DFT results

* monoclinic ordered Zn<sub>0.125</sub>Cd<sub>0.875</sub>S (space group Cm, #8): MACE-MPA-0 (machine-learned potential) energy of mixing from ZnS and CdS in the P63mc structure 9.292 meV/atom
* monoclinic ordered Zn<sub>0.375</sub>Cd<sub>0.625</sub>S (space group Cm, #8): BLYP (remark: doubtful: it includes the strain energy of another functional's geometry) energy of mixing from ZnS and CdS in the P63mc structure 17.06 meV/atom